Computed values

Q: What does r²SCAN give for BaCuGa3 in Cmcm?
A: The C44 is 44.9 GPa, the C55 is 44.1 GPa and the C66 is 49.4 GPa.

Task: estimate the r2SCAN+U result for NaIn2MoF8 in C2/m.
Answer: 300 K effective density of valence-band states NV 1.7e+20 cm^-3, valence-band separation Ev1 − Ev2 within the VBM spin channel 0.24 eV and energy distance to the opposite-spin VBM 0.35 eV